{"formula": "a free-standing (001) film of 6 cation layers cut from tetragonal (P42/nmc) HfO2", "case": "indexed on a 3.6 × 3.6 × 5.2 Å cell, with 2 HCl taken up on each face per 25 Å² cell", "xc": "HSE06 on r²SCAN+rVV10 geometries", "remark": "not checked against measurements; sensitive to the arrangement of H", "magnitude of the vacuum-level step across the film [eV]": 0.01, "Δ(E_vac − E_VBM) relative to the bare film (bulk VBM, mean of the two faces) [eV]": 0.92}
{"formula": "vacuum-separated Hf0.5Zr0.5O2 (001) slab containing 6 cation planes and constructed from the tetragonal structure (space group P42/nmc)", "case": "orientation given in the axes of a 3.6 × 3.6 × 5.2 Å cell, Hf planes alternating with Zr planes, 3 H2O per surface, in-plane cell area 26 Å²", "xc": "r²SCAN on r²SCAN+rVV10 geometries", "remark": "not checked against measurements; the film left that phase as it relaxed, and what it became depends on the search; some molecules are loosely bound and turn easily; sensitive to the arrangement of H", "magnitude of the vacuum-level step across the film [eV]": 0.00}
{"formula": "unsupported 6-cation-layer (010) slab cleaved from ferroelectric o-ZrO2 (Pca21)", "case": "polar axis along c, 3 H2O adsorbed on each surface per 27 Å² cell", "xc": "LDA on r²SCAN+rVV10 geometries", "remark": "not checked against measurements; some molecules are loosely bound and turn easily; sensitive to the arrangement of H", "magnitude of the vacuum-level step across the film [eV]": 0.01}